First-principles data

Mg2PtCu (Fm-3m) was studied in PBEsol, where its magnetic moment equals 0.00 μB per atom. NaTl2Sn (P4/mmm) was studied in r²SCAN, where its formation energy equals -0.07 eV per atom.